First-principles data

With r²SCAN, we obtain for Tl2Pt(CN)4 (P21/c) a B/G of 2.92, a longitudinal acoustic velocity of 2.27 km s⁻¹, a transverse sound velocity of 1.10 km s⁻¹, an average elastic wave velocity v_m of 1.24 km s⁻¹, a Debye temperature of 137 K and a glass limit of κ_lat of 0.34 W/m-K.
With r²SCAN, we obtain for AsO4TlZn (P2_1, monoclinic) a splitting of the top two valence bands of 0.00 eV.
Calculations on S4Sc4Se (C2/m, monoclinic) with r²SCAN yield an optical reflectivity R at 450 nm of 20 %, an optical reflectivity R at 550 nm of 11 %, an optical reflectivity R at 633 nm of 11 % and an optical reflectivity R at 650 nm of 11 %.
Calculations on Ce2S6TiTl2 (C2/m, monoclinic) with r2SCAN+rVV10 yield an enthalpy of formation of -1.56 eV per atom.
With r²SCAN, we obtain for Ba3Pd4Si4 (Immm, orthorhombic) an absorption cross section per unit volume of a small sphere in water from 400 to 700 nm of 29 μm²/μm³ and an absorption cross section per unit volume of a small sphere in water from 700 to 1350 nm of 7.3 μm²/μm³.
With r²SCAN, we obtain for AgAs2PdSr (P4/nmm, tetragonal) an enthalpy of formation of -0.72 eV per atom.
Calculations on Ba3Tm2ReO9 (P-3m1) with HSE (remark: 4f moments left out) yield a maximum magnitude of the atomic-sphere moment μ(Re) of 0.45 μB.
Calculations on AgGa4Zn3 (C2/m, monoclinic) with r²SCAN yield an imaginary part of the interband dielectric function at 0.5 eV of 164, an imaginary part of the interband dielectric function at 0.75 eV of 103, an imaginary part of the interband dielectric function at 1 eV of 70, an imaginary part of the interband dielectric function at 1.25 eV of 54, an imaginary part of the interband dielectric function at 1.5 eV of 40 and an imaginary part of the interband dielectric function at 2 eV of 31.